Relaxed structures from a DFT study of Sn on Al's site at the threading screw (c-type) dislocation in AlN (P63mc)

They can include metastable forms and reference structures, such as a clean host or a free molecule. Learned potentials proposed many of the starting structures, and made any amorphous part.

The defect in the dipole's cell (Al335N336Sn, charge +1), relaxed in r2SCAN:
672
Lattice="17.0646 -18.8737 2.4891 20.2065 18.8737 -2.4891 0 0 9.9566" pbc="T T T"
N 26.64 11.688 -1.416
N 17.374 11.668 -1.327
N 15.841 14.318 -1.313
N 20.455 11.692 -1.203
N 23.548 11.696 -1.234
N 18.902 14.405 -1.09
Al 14.23 9.874 -1.025
N 21.999 14.405 -1.044
Al 26.668 9.888 -0.871
Al 15.804 7.214 -0.827
Al 17.353 9.875 -0.765
Al 15.795 12.526 -0.82
N 20.441 17.109 -0.784
Al 25.115 7.195 -0.745
Al 20.453 9.885 -0.653
Al 23.559 9.89 -0.689
Al 25.115 12.582 -0.673
Al 17.353 4.499 -0.561
Al 18.904 7.185 -0.65
Al 22.01 7.188 -0.622
Al 18.897 12.579 -0.619
Al 22.005 12.584 -0.571
Al 20.459 4.494 -0.47
Al 23.575 4.492 -0.523
Al 17.333 15.262 -0.501
Al 20.448 15.276 -0.381
Al 18.91 1.807 -0.237
Al 22.023 1.805 -0.228
N 34.368 1.817 -0.228
N 4.91 4.506 -0.108
Al 1.797 0.886 0.097
Al 4.893 0.884 0.092
N 31.189 1.862 0.062
N 7.978 4.61 0.093
Al 14.123 -0.921 0.195
Al 7.937 0.927 0.249
Al 35.958 0.885 0.155
N 9.334 2.07 0.17
N 32.838 4.528 0.236
Al 26.555 -0.925 0.273
Al 32.776 0.932 0.3
N 9.596 7.198 0.398
Al 15.771 -3.576 0.491
Al 25.072 -3.602 0.514
Al 6.451 3.594 0.48
N 11.151 9.877 0.539
N 11.066 -4.494 0.6
N 11.16 4.497 0.584
N 29.777 -4.52 0.669
Al 11.066 1.498 0.669
N 29.716 4.513 0.699
Al 12.667 -3.522 0.823
Al 29.67 -1.535 0.754
Al 7.976 6.342 0.805
N 12.71 7.196 0.755
Al 26.591 -6.365 0.886
Al 28.058 -3.808 0.929
Al 31.319 3.555 0.929
Al 9.447 3.766 0.879
N 28.189 7.199 0.886
N 14.257 9.891 0.876
N 12.877 1.956 1.034
N 26.631 9.882 1.028
N 7.974 -4.48 1.056
N 14.286 4.548 1.092
N 26.624 4.491 1.129
N 15.82 7.206 1.073
N 17.359 9.899 1.134
N 15.794 12.603 1.075
Al 11.131 -6.275 1.18
N 31.473 -1.961 1.169
N 9.558 -1.732 1.221
Al 11.117 6.295 1.163
N 25.084 7.19 1.152
N 20.449 9.896 1.248
N 23.54 9.897 1.211
N 25.085 12.599 1.229
Al 9.572 -8.979 1.323
Al 29.732 -6.326 1.264
N 4.895 -4.473 1.348
N 28.194 1.749 1.267
N 17.352 4.47 1.339
Al 29.782 6.299 1.292
N 18.904 7.181 1.251
N 21.998 7.183 1.28
Al 12.671 8.985 1.314
N 18.896 12.61 1.28
N 21.991 12.604 1.329
N 20.45 4.471 1.432
N 23.549 4.474 1.38
N 17.321 15.315 1.391
Al 9.562 -3.613 1.511
N 6.422 -1.772 1.529
Al 28.221 8.992 1.47
Al 14.217 11.673 1.474
N 20.433 15.305 1.517
Al 8.014 -6.293 1.553
Al 31.318 -3.711 1.619
N 15.776 1.746 1.573
N 25.079 1.773 1.564
Al 28.212 3.634 1.578
Al 12.707 3.676 1.554
Al 14.239 6.337 1.571
Al 26.663 6.306 1.641
Al 15.788 8.998 1.619
N 3.341 -1.768 1.673
N 34.399 -1.751 1.657
N 18.889 1.766 1.664
N 21.995 1.768 1.673
Al 25.104 8.988 1.72
Al 17.334 11.686 1.75
Al 26.649 11.658 1.667
Al 15.741 14.385 1.749
Al 17.338 6.291 1.809
Al 18.894 8.986 1.799
Al 22 8.989 1.834
Al 23.55 11.686 1.844
Al 6.464 -3.606 1.917
Al 15.777 3.603 1.909
Al 20.448 6.29 1.91
Al 23.556 6.294 1.86
Al 20.442 11.686 1.873
N 17.309 -0.931 1.986
N 20.429 -0.925 1.975
N 23.524 -0.932 2.005
N 1.788 0.926 1.998
N 4.894 0.931 1.998
Al 25.111 3.61 1.96
Al 18.87 14.383 1.983
Al 21.992 14.38 2.032
Al 3.353 -3.599 2.079
N 14.1 -0.976 2.115
N 26.528 -0.932 2.134
N 7.942 0.942 2.114
N 35.94 0.931 2.05
Al 18.889 3.598 2.07
Al 22 3.599 2.086
Al 7.877 -0.884 2.224
Al 10.666 -0.713 2.203
Al 29.393 0.802 2.194
Al 14.143 0.944 2.182
N 32.746 0.972 2.211
N 18.863 -14.374 2.336
N 18.876 -3.61 2.255
N 21.988 -3.613 2.272
Al 4.888 -0.909 2.339
Al 32.791 -0.946 2.28
Al 17.322 0.909 2.331
Al 23.532 0.909 2.35
Al 26.541 0.897 2.255
Al 20.424 17.07 2.285
N 15.742 -14.368 2.436
N 20.431 -6.295 2.436
N 15.756 -3.616 2.387
N 25.093 -3.622 2.421
Al 1.794 -0.907 2.384
Al 35.952 -0.908 2.395
Al 20.436 0.908 2.362
N 10.976 1.003 2.434
N 6.469 3.621 2.386
N 17.314 -11.683 2.518
N 20.424 -11.679 2.485
N 18.874 -8.987 2.519
N 17.321 -6.296 2.49
N 23.544 -6.305 2.531
N 29.49 -0.956 2.467
N 23.521 -11.651 2.602
N 15.768 -8.994 2.634
N 21.98 -8.98 2.55
N 14.203 -11.664 2.701
N 25.097 -9.002 2.731
N 14.209 -6.333 2.691
N 12.638 -3.677 2.728
Al 15.745 -1.766 2.725
Al 18.872 -1.781 2.66
Al 21.973 -1.784 2.676
Al 3.348 1.783 2.679
N 9.551 3.696 2.739
N 8.023 6.325 2.705
N 26.64 -6.335 2.787
N 28.153 -3.707 2.786
Al 25.03 -1.789 2.798
Al 6.431 1.785 2.775
Al 34.393 1.775 2.808
N 31.291 3.686 2.833
Al 17.316 -15.29 2.885
Al 20.418 -15.294 2.858
N 12.643 -8.982 2.89
Al 20.428 -4.479 2.909
Al 18.875 -12.594 3.036
N 11.078 -11.667 3.005
Al 17.33 -4.476 2.964
Al 23.523 -4.49 2.993
Al 27.992 -1.866 2.987
Al 9.491 1.851 3.045
Al 4.905 4.485 2.968
Al 14.214 -15.283 3.064
Al 15.775 -12.586 3.143
Al 21.968 -12.589 3.079
Al 17.334 -9.893 3.146
Al 20.425 -9.887 3.107
Al 18.881 -7.182 3.069
Al 21.972 -7.18 3.094
N 11.082 -6.295 3.081
N 11.159 6.276 3.063
Al 23.51 -9.877 3.221
N 9.533 -8.981 3.222
Al 15.792 -7.197 3.194
N 29.762 -6.308 3.164
Al 14.243 -4.532 3.175
Al 7.975 4.521 3.225
N 29.738 6.309 3.193
N 12.71 8.97 3.214
Al 14.232 -9.877 3.33
Al 25.06 -7.209 3.276
Al 26.58 -4.537 3.281
Al 12.726 -1.953 3.313
Al 32.899 4.552 3.271
Al 12.675 -12.564 3.392
N 9.418 -3.72 3.381
Al 31.407 1.973 3.426
N 28.191 8.996 3.371
N 14.262 11.674 3.37
Al 26.627 -9.89 3.471
Al 12.679 -7.191 3.479
N 7.952 -6.324 3.453
N 31.243 -3.586 3.502
N 12.674 3.523 3.451
N 28.096 3.707 3.454
N 14.253 6.271 3.465
N 26.616 6.326 3.542
Al 9.565 7.187 3.469
N 15.81 8.976 3.517
Al 11.123 -9.881 3.629
Al 28.171 -7.213 3.581
N 25.081 8.995 3.62
Al 11.123 9.88 3.621
N 17.361 11.684 3.645
N 26.631 11.675 3.568
N 15.815 14.399 3.633
Al 11.099 -4.504 3.666
Al 11.075 4.493 3.681
N 17.353 6.267 3.708
N 18.906 8.976 3.698
N 21.997 8.983 3.736
N 23.544 11.7 3.745
Al 9.565 -7.198 3.839
Al 29.66 -4.548 3.756
N 6.42 -3.574 3.826
N 10.96 -1.372 3.798
N 15.794 3.561 3.8
Al 29.755 4.526 3.763
N 20.45 6.271 3.81
N 23.541 6.274 3.763
Al 12.664 7.183 3.845
N 20.451 11.693 3.775
N 29.652 1.314 3.874
N 25.088 3.568 3.871
N 18.898 14.401 3.886
N 22 14.406 3.934
N 3.328 -3.57 3.979
N 18.895 3.57 3.968
N 21.994 3.568 3.985
Al 28.217 7.213 3.956
Al 14.226 9.876 3.955
N 7.895 -0.867 4.071
N 14.136 0.866 4.096
N 26.578 0.855 4.111
Al 14.203 4.483 4.145
Al 15.78 7.185 4.15
Al 26.66 9.883 4.111
Al 15.785 12.571 4.132
Al 7.962 -4.589 4.173
Al 9.282 -2.05 4.206
N 4.868 -0.877 4.238
N 32.724 -0.828 4.203
N 17.32 0.876 4.223
Al 26.622 4.586 4.238
Al 25.094 7.218 4.235
Al 17.34 9.879 4.207
N 20.457 17.107 4.186
Sn 30.683 -1.628 4.283
N 1.774 -0.878 4.283
N 35.915 -0.876 4.288
N 20.441 0.878 4.261
N 23.539 0.871 4.25
Al 12.47 1.764 4.252
Al 27.961 2.036 4.258
Al 18.889 7.184 4.326
Al 20.446 9.885 4.324
Al 23.551 9.897 4.29
Al 25.113 12.585 4.305
Al 4.893 -4.5 4.427
Al 17.321 4.489 4.414
Al 21.998 7.192 4.357
Al 18.894 12.578 4.358
Al 22.002 12.586 4.407
Al 20.441 4.493 4.508
Al 23.549 4.499 4.458
Al 17.342 15.264 4.476
N 15.814 -1.822 4.62
N 18.908 -1.809 4.559
N 22.032 -1.81 4.578
N 3.369 1.808 4.579
Al 15.717 1.801 4.594
Al 20.452 15.275 4.593
Al 6.424 -1.807 4.665
N 25.195 -1.808 4.702
Al 34.32 -1.806 4.682
N 6.509 1.808 4.676
Al 18.873 1.804 4.734
Al 25.086 1.803 4.694
N 34.433 1.833 4.707
N 17.308 -15.259 4.784
N 20.421 -15.262 4.759
N 20.453 -4.496 4.81
Al 3.335 -1.806 4.757
Al 21.991 1.804 4.755
N 18.875 -12.577 4.936
N 17.339 -4.503 4.863
N 23.58 -4.499 4.897
N 28.419 -1.863 4.877
N 9.691 1.854 4.902
N 4.934 4.497 4.871
N 14.192 -15.253 4.959
N 15.76 -12.57 5.042
N 21.984 -12.571 4.981
N 17.33 -9.892 5.046
N 20.437 -9.882 5.008
N 18.888 -7.191 4.969
N 22.001 -7.186 4.996
N 23.543 -9.876 5.12
N 15.791 -7.22 5.092
N 14.27 -4.608 5.07
N 12.915 -2.068 5.145
Al 17.358 -0.882 5.058
Al 20.459 -0.885 5.053
Al 23.583 -0.882 5.095
Al 1.812 0.886 5.075
Al 4.928 0.881 5.081
Al 35.986 0.888 5.121
N 8.055 4.512 5.115
Al 17.308 -17.088 5.19
N 14.211 -9.868 5.228
N 25.114 -7.202 5.173
N 26.705 -4.509 5.176
Al 14.312 -0.925 5.221
Al 26.798 -0.895 5.196
Al 8.122 0.922 5.178
N 32.912 4.629 5.167
N 12.653 -12.527 5.283
Al 18.897 -3.577 5.334
Al 22.003 -3.58 5.35
Al 32.947 0.948 5.342
N 31.55 2.094 5.268
Al 18.873 -14.392 5.414
N 26.668 -9.891 5.37
N 12.649 -7.197 5.381
N 9.61 7.189 5.367
Al 15.774 -14.387 5.515
N 11.091 -9.878 5.529
N 28.237 -7.204 5.479
Al 20.438 -6.276 5.515
Al 15.798 -3.592 5.453
Al 25.111 -3.583 5.514
Al 6.475 3.578 5.474
N 11.157 9.875 5.519
Al 17.334 -11.691 5.596
Al 20.426 -11.687 5.563
Al 18.885 -8.983 5.596
Al 21.977 -8.976 5.631
Al 17.344 -6.281 5.564
Al 23.54 -6.281 5.615
N 11.088 -4.494 5.565
Al 11.184 -1.496 5.648
N 11.18 4.495 5.575
Al 23.513 -11.673 5.69
Al 15.799 -8.994 5.714
N 9.536 -7.192 5.74
N 29.812 -4.499 5.66
N 29.735 4.51 5.666
N 12.707 7.184 5.742
Al 14.239 -11.662 5.773
Al 25.081 -8.992 5.81
Al 14.27 -6.341 5.784
Al 29.832 1.539 5.764
Al 9.578 3.524 5.8
Al 8.017 6.288 5.775
Al 26.642 -6.301 5.86
Al 12.801 -3.764 5.856
Al 28.215 -3.548 5.882
N 28.187 7.214 5.857
N 14.262 9.875 5.854
Al 12.68 -8.984 5.968
N 9.371 -1.954 6.017
Al 31.451 3.799 5.968
N 14.273 4.481 6.028
N 15.814 7.182 6.046
N 26.642 9.905 6.011
N 15.842 12.54 6.032
Al 11.127 -11.666 6.091
Al 11.129 -6.292 6.145
N 7.961 -4.545 6.077
N 28.025 1.963 6.074
N 26.614 4.554 6.143
N 25.081 7.212 6.136
N 17.369 9.872 6.106
N 12.689 1.735 6.192
Al 11.115 6.276 6.153
N 18.908 7.174 6.227
N 20.454 9.891 6.226
N 23.543 9.906 6.19
N 25.099 12.61 6.204
Al 9.573 -8.982 6.299
Al 29.738 -6.293 6.26
N 4.893 -4.467 6.326
N 17.353 4.472 6.317
Al 29.779 6.318 6.26
N 22 7.182 6.258
Al 12.675 8.975 6.292
N 18.913 12.596 6.261
N 22.002 12.605 6.307
N 31.285 -1.7 6.395
N 20.456 4.468 6.409
N 23.553 4.469 6.359
Al 28.227 9.006 6.449
Al 14.24 11.656 6.44
N 17.376 15.299 6.384
Al 9.54 -3.673 6.537
N 15.825 1.773 6.498
Al 12.684 3.614 6.483
Al 14.233 6.292 6.524
N 20.462 15.304 6.493
Al 8.008 -6.334 6.555
Al 31.309 -3.608 6.599
N 34.439 -1.77 6.582
N 6.471 -1.744 6.561
N 25.131 1.74 6.592
N 18.908 1.767 6.636
Al 28.187 3.692 6.612
Al 26.659 6.347 6.641
Al 15.79 8.979 6.591
Al 26.674 11.692 6.645
N 3.357 -1.764 6.657
N 22.018 1.762 6.657
Al 25.109 9.007 6.702
Al 17.361 11.647 6.727
Al 15.849 14.27 6.742
Al 17.341 6.289 6.787
Al 23.561 6.294 6.839
Al 18.902 8.974 6.777
Al 22.007 8.988 6.813
Al 23.564 11.693 6.822
Al 6.47 -3.601 6.896
Al 15.784 3.606 6.886
Al 25.121 3.604 6.94
Al 20.453 6.287 6.888
Al 20.457 11.68 6.853
N 17.357 -0.93 6.964
N 20.466 -0.926 6.954
N 23.597 -0.936 6.987
N 1.812 0.926 6.976
N 4.936 0.932 6.976
N 35.975 0.934 7.026
Al 18.896 3.598 7.045
Al 18.913 14.369 6.966
Al 22.016 14.38 7.011
N 17.317 -17.061 7.09
Al 3.357 -3.596 7.061
N 26.834 -0.995 7.111
N 14.308 -0.94 7.086
N 8.146 0.977 7.099
Al 22.008 3.596 7.066
N 18.895 -3.61 7.235
N 22.011 -3.615 7.248
Al 8.106 -0.943 7.168
Al 11.578 0.72 7.175
Al 14.369 0.886 7.194
Al 26.75 0.939 7.208
N 32.922 0.947 7.208
N 18.878 -14.375 7.315
Al 4.926 -0.907 7.321
Al 33.018 -0.878 7.315
Al 17.361 0.91 7.304
Al 20.458 0.908 7.341
Al 23.573 0.906 7.336
Al 20.475 17.067 7.271
N 15.767 -14.358 7.414
N 20.442 -6.297 7.414
N 15.781 -3.618 7.358
N 25.132 -3.625 7.406
N 11.276 -0.996 7.408
Al 1.813 -0.907 7.362
Al 35.994 -0.907 7.365
Al 30.286 -0.603 7.406
N 6.489 3.616 7.37
N 17.326 -11.678 7.496
N 20.436 -11.683 7.464
N 18.883 -8.988 7.497
N 21.992 -8.987 7.53
N 17.333 -6.297 7.465
N 23.557 -6.303 7.513
N 23.546 -11.68 7.586
N 15.779 -8.983 7.613
Al 18.904 -1.781 7.641
Al 22.014 -1.785 7.649
N 29.882 1.09 7.569
N 14.227 -11.632 7.673
N 25.106 -9.007 7.706
N 14.226 -6.319 7.684
N 26.664 -6.343 7.747
N 12.697 -3.692 7.716
Al 15.819 -1.783 7.745
Al 25.149 -1.776 7.729
Al 3.373 1.783 7.653
Al 6.501 1.767 7.71
N 9.608 3.677 7.706
N 8.035 6.332 7.667
Al 20.434 -15.296 7.836
N 28.246 -3.68 7.782
Al 34.458 1.8 7.83
N 31.347 3.726 7.83
Al 17.331 -15.29 7.863
N 12.648 -8.973 7.868
Al 17.345 -4.48 7.939
Al 20.444 -4.479 7.887
Al 4.915 4.476 7.949
Al 14.237 -15.261 8.024
Al 18.884 -12.594 8.014
N 11.09 -11.654 7.993
Al 18.889 -7.183 8.047
N 11.088 -6.27 8.046
Al 23.545 -4.483 7.976
Al 12.758 -1.847 8.019
Al 15.787 -12.576 8.118
Al 21.98 -12.598 8.061
Al 17.341 -9.889 8.126
Al 20.432 -9.89 8.085
Al 21.983 -7.184 8.073
N 11.163 6.294 8.054
Al 23.524 -9.893 8.196
N 9.537 -8.962 8.2
Al 15.804 -7.191 8.181
Al 25.076 -7.211 8.244
N 29.783 -6.311 8.159
Al 14.273 -4.516 8.202
Al 26.628 -4.546 8.216
Al 31.404 1.906 8.158
Al 8.002 4.531 8.154
N 29.74 6.296 8.159
N 12.712 8.978 8.192
Al 14.244 -9.857 8.31
Al 9.519 1.954 8.293
Al 32.93 4.549 8.303
N 28.194 8.988 8.349
N 14.267 11.666 8.341
Al 12.715 -12.508 8.377
Al 26.633 -9.899 8.446
N 7.994 -6.266 8.45
N 9.573 -3.519 8.435
Al 28.171 -1.96 8.363
N 12.827 3.721 8.353
N 14.293 6.325 8.425
Al 12.683 -7.179 8.452
N 31.445 -3.72 8.467
N 28.223 3.54 8.508
N 26.65 6.28 8.536
Al 9.565 7.187 8.452
N 15.822 8.99 8.493
Al 11.126 -9.866 8.61
Al 28.185 -7.21 8.563
Al 11.147 4.504 8.64
N 25.094 8.984 8.6
Al 11.118 9.868 8.597
Al 11.172 -4.488 8.663
Al 29.775 -4.532 8.732
N 17.367 6.275 8.69
N 23.554 6.268 8.738
N 18.915 8.973 8.678
N 22.004 8.98 8.714
Al 9.583 -7.178 8.83
N 6.454 -3.558 8.787
N 11.285 1.375 8.773
N 15.825 3.575 8.796
N 25.113 3.559 8.832
Al 29.813 4.521 8.763
N 20.461 6.27 8.788
Al 12.68 7.195 8.811
N 29.915 -1.355 8.913
N 18.916 3.571 8.944
Al 28.23 7.202 8.945
N 3.353 -3.569 8.959
N 14.349 0.868 9.041
N 22.013 3.569 8.965
Al 8.045 -4.481 9.13
N 8.113 -0.863 9.083
N 26.765 0.848 9.119
Al 14.284 4.589 9.144
Al 9.779 -1.762 9.241
N 4.929 -0.874 9.213
N 32.969 -0.87 9.161
N 17.375 0.877 9.204
N 20.467 0.878 9.24
N 23.584 0.873 9.229
Al 12.963 2.052 9.179
Al 26.688 4.497 9.201
Al 31.598 -2.061 9.306
N 1.812 -0.878 9.26
N 35.994 -0.874 9.265
Al 28.427 1.775 9.265
Al 4.928 -4.488 9.402
N 18.875 -1.808 9.541
N 21.988 -1.814 9.547
Al 6.532 -1.799 9.581
N 15.735 -1.806 9.647
N 25.074 -1.831 9.622
N 3.344 1.811 9.553
N 6.435 1.824 9.606
Al 15.822 1.807 9.634
Al 25.176 1.801 9.616
N 20.433 -15.262 9.735
Al 3.379 -1.804 9.728
Al 34.461 -1.813 9.717
N 17.319 -15.258 9.764
N 17.312 -4.495 9.842
N 20.432 -4.497 9.787
N 14.21 -15.244 9.928
N 18.876 -12.575 9.914
N 18.875 -7.188 9.948
N 23.543 -4.512 9.875
N 12.551 -1.852 9.877
N 15.764 -12.563 10.019
N 21.986 -12.579 9.96
N 17.322 -9.882 10.025
N 20.431 -9.884 9.986
N 21.985 -7.192 9.972
Al 17.318 -0.88 10.047
Al 20.432 -0.885 10.03
N 23.534 -9.887 10.093
N 15.766 -7.19 10.078
N 25.082 -7.239 10.143
N 26.596 -4.634 10.107
N 14.19 -4.509 10.093
Al 23.525 -0.887 10.055
Al 17.331 -17.087 10.171
N 14.209 -9.862 10.209
N 27.946 -2.096 10.202
N 12.667 -12.531 10.276
N 26.662 -9.896 10.348
Al 18.877 -3.576 10.312
Al 21.979 -3.581 10.327
Al 18.881 -14.391 10.392
N 12.635 -7.187 10.35
Al 15.785 -14.378 10.489
Al 20.427 -11.689 10.541
N 11.09 -9.875 10.507
N 28.216 -7.218 10.465
Al 17.332 -6.273 10.547
Al 20.428 -6.276 10.492
Al 17.335 -11.684 10.574
Al 18.881 -8.98 10.575
Al 21.972 -8.981 10.606
Al 23.523 -6.292 10.586
Al 23.515 -11.68 10.659
Al 15.789 -8.976 10.694
N 9.539 -7.185 10.727
Al 14.246 -11.655 10.761
Al 25.066 -9.013 10.787
Al 14.229 -6.286 10.756
Al 12.677 -8.973 10.946
Al 11.128 -11.666 11.064
N 17.294 -17.061 12.072
